First-principles data

r²SCAN predicts that SrCu2BiF8 (P-1) (on the lattice of SrAg2BiF8) has a net magnetic moment of 0.08 μB per atom. GGA-PBEsol predicts that Cu3Co4 (I4/mmm) (ε_[100] = -1%, uniaxial) has a net magnetic moment of 0.87 μB per atom. GGA-PBEsol gives CoFeB2 (P21/m) (ordering with P21/m symmetry, 40% of pairs unlike) a net magnetic moment of 0.19 μB per atom. optB88-vdW gives manganese diboride (P6/mmm) a net magnetic moment of 0.00 μB per atom. Experiment gives it a saturation moment per atom of 0.0633 μB (AlB2 type).